DFT results

Crystal & Space group & Case & Method & Remark & Result & measured \\
\hline
orthorhombic In$_3$Zn$_4$Sr$_2$Ge & C222, No. 21 & Hg replacing Zn (site 2 of 3), 1 in every 12 substituted & DFT (r2SCAN) & - & lattice constant a 6.367 Å; lattice constant b 6.452 Å; lattice constant c 11.40 Å; mean distance from the doped site to its 4 nearest neighbours 2.836 Å; change in volume per atom 1.229 % & - \\
Ba2MgAl2As4 & C2/m & neutral Al vacancy, 36-atom cell & DFT (r2SCAN) & - & theoretical widest gap near the Fermi level 0.976 eV; theoretical gap between filled and empty levels 0.000 eV & - \\
HfS$_{2}$Se$_{2}$Ta & C2/m & - & r²SCAN+D3(BJ) & - & lattice constant a 13.59 Å; lattice constant b 3.533 Å; lattice constant c 6.153 Å; density 7.224 g/cm³; mean distance to the nearest neighbour 2.530 Å; β of the conventional cell 115.2 ° & - \\
tetragonal SnRb$_2$Br$_2$Cl$_4$ & I4/mmm, No. 139 & - & r²SCAN+D3(BJ)-ATM & - & static dielectric constant 7 & - \\
tetragonal Ag$_2$Y$_3$La & P4/mmm, No. 123 & (110)-oriented surface, d$_{slab}$ = 10.1 Å & DFT (r2SCAN) & - & mean distance to the nearest neighbour 3.076 Å; distance between the film's outermost nuclei 7.671 Å; shortest distance between two atoms 2.989 Å & - \\
tetragonal ordered Sr$_{0.5}$Ca$_{0.5}$CrO$_4$ & I-4m2, No. 119 & (100)-oriented surface, d$_{slab}$ = 7.4 Å & DFT (r2SCAN) & - & theoretical smallest direct gap 2.999 eV & - \\
scheelite ZrGeO$_4$ & - & (101)-oriented surface, d$_{slab}$ = 13.3 Å & DFT (r2SCAN) & - & electron affinity 2.4 eV & - \\
hexagonal In$_2$Se & P6$_3$/mmc, No. 194 & (0001)-oriented surface, d$_{slab}$ = 22.5 Å & DFT (LDA) & - & density of states within about 0.2 eV of the Fermi level 0.264 states/eV per atom & - \\
orthorhombic AlYO$_3$ & Pmc2$_1$, No. 26 & - & SevenNet-l3i5 (machine-learned potential) & - & shear modulus (Hill average) 78.95 GPa; Young's modulus (Hill average) 200.8 GPa; Poisson's ratio (Hill average) 0.272; longitudinal speed of sound in a polycrystal 7.233 km/s; transverse speed of sound in a polycrystal 4.048 km/s; elastic Debye temperature 597.9 K & AlYO3 (perovskite structure, Pnma): longitudinal speed of sound = 8.12 km/s (polycrystal), transverse speed of sound = 4.57 km/s (polycrystal) \\
tetragonal InZn$_2$Rh$_4$Mg & P4/mmm, No. 123 & neutral In on the Zn site (site 2 of 2), supercell size: 32 atoms & DFT-PBEsol & - & density of states within about 0.4 eV of the Fermi level 0.508 states/eV per atom & - \\
orthorhombic ordered In$_{0.5}$Al$_{0.5}$P$_{0.5}$As$_{0.5}$ & P222$_1$, No. 17 & - & DFT (r2SCAN) & - & volume 24 Å³/atom & - \\
hexagonal AlCu$_2$Hf & P6$_3$/mmc, No. 194 & (10-10)-oriented surface, d$_{slab}$ = 7.2 Å & HSE03 & doubtful: it includes the strain energy of another functional's geometry & surface energy 2.3 J/m2 & - \\
hexagonal SnGa$_5$Ba$_5$ & P-6m2, No. 187 & Pb replacing Ga (3-fold site), 1 in every 20 substituted & HSE03 & - & density of states within about 0.4 eV of the Fermi level 0.308 states/eV per atom & - \\
In3Al2N2P3 & R3m & (11-20) surface, 5.7 Å film & optB88-vdW & - & ionization potential 5.3 eV & - \\
monoclinic NdO$_2$ & C2/m, No. 12 & - & DFT (r2SCAN) & - & magnetic moment 1.0 μB/atom & - \\
orthorhombic Al$_6$Cu$_2$Ni$_3$Co & Amm2, No. 38 & - & DFT-PBEsol & - & lattice constant a 2.867 Å; lattice constant b 5.811 Å; lattice constant c 17.27 Å & - \\
tetragonal Al$_2$Ru$_3$Ta & P4/mmm, No. 123 & Hf replacing Ta, 1 in every 4 substituted & DFT (LDA) & doubtful: it includes the strain energy of another functional's geometry & substitution energy -0.3 eV & - \\
orthorhombic VMgO$_3$ & Cmcm, No. 63 & (110)-oriented surface, d$_{slab}$ = 14.0 Å & hybrid DFT (HSE06) & - & magnetic moment 0.2 μB/atom & - \\
rhombohedral SnY$_8$Sb$_3$Te$_4$ & R-3m, No. 166 & - & DFT (r2SCAN) & - & lattice constant a 8.767 Å; lattice constant c 21.51 Å & - \\
tetragonal Pd$_9$Y$_2$Te & P4/mmm, No. 123 & Fe replacing Pd (site 2 of 4), 1 in every 36 substituted & DFT (r2SCAN) & - & substitution energy 1.6 eV & - \\
rhombohedral Zr$_5$P$_2$S$_4$ & R-3m, No. 166 & As replacing P, 1 in every 6 substituted & DFT (LDA) & - & density of states within about 0.4 eV of the Fermi level 0.363 states/eV per atom & - \\
trigonal Sn$_2$PdRh$_3$La$_2$ & P3m1, No. 156 & Al replacing Sn (next to 3 Pd and 3 Rh), 1 in every 8 substituted & LAK & doubtful: it includes the strain energy of another functional's geometry & substitution energy -0.2 eV & - \\
hexagonal Pb$_3$NiY$_5$ & P6$_3$/mcm, No. 193 & Au replacing Ni, 1 in every 4 substituted & DFT (r2SCAN) & - & substitution energy -1.0 eV & - \\
RuRh2CoAl4 & C2/m & - & SG4 & - & volume 13 Å³/atom & - \\
Zr4CuGa & P4/mcc & - & DFT (r2SCAN) & - & volume 20 Å³/atom & - \\
orthorhombic Zn$_3$AuSr$_2$ & Fmmm, No. 69 & neutral vacant Sr site (next to 4 Au and 8 Zn), vs. pure elements, 36 atoms/cell & DFT (r2SCAN) & - & formation energy 2.9 eV & - \\
Sn$_4$Cu$_2$Ag & - & (10-11)-oriented film, film thickness ~7 Å, plane indexed on the ordered lattice, Bi replacing the outermost Sn atoms & optB86b-vdW & - & work function 4.3 eV & - \\
monoclinic Sn$_2$AgNi$_3$Sb & Cm, No. 8 & (010)-oriented surface, d$_{slab}$ = 8.2 Å & DFT (r2SCAN) & - & work function 4.6 eV & - \\
delafossite CuGaO2 & R-3m & S substituting for O, 3.12% S & hybrid DFT (HSE06) & - & lattice constant a 3.000 Å; lattice constant c 17.27 Å; mean distance from the doped site to its 4 nearest neighbours 2.204 Å; change in volume per atom 2.093 % & - \\
Sc4AgZn5 & P4/mmm & (110) surface, 9.3 Å film & hybrid DFT (HSE06) & - & density of states within about 0.2 eV of the Fermi level 0.609 states/eV per atom & - \\
orthorhombic PdBaS$_2$ & Cmcm, No. 63 & O replacing S, 1 in every 16 substituted & hybrid DFT (HSE06) & - & theoretical widest gap near the Fermi level 1.464 eV; theoretical gap between filled and empty levels 1.464 eV & - \\
monoclinic ZrTe$_2$S & P2$_1$/m, No. 11 & - & LAK & - & theoretical band gap 0.0 eV & - \\